Simulation summary

PdAlSn in P4mm, at 4 GPa
functional: vdW-DF-cx
electronic DOS in a window of about ±0.2 eV centered on the Fermi energy: 0.382 states/eV per atom

Sc2S2Se in R-3m
functional: DFT (LDA)
computed min. direct gap: 2.087 eV

MoReS4, two-dimensional structure, +1.5% equibiaxial in-plane strain
functional: DFT-r2SCAN
electronic DOS in a window of about ±0.2 eV centered on the Fermi energy: 0.482 states/eV per atom
strain energy: 1.497 meV per atom
mean in-plane 2D stress (positive = tensile): 0.830 N/m

La4GeTeSe2 in I4/mmm, keeping the La4SnTeSe2 lattice
functional: OFR2
electronic DOS in a window of about ±0.2 eV centered on the Fermi energy: 0.442 states/eV per atom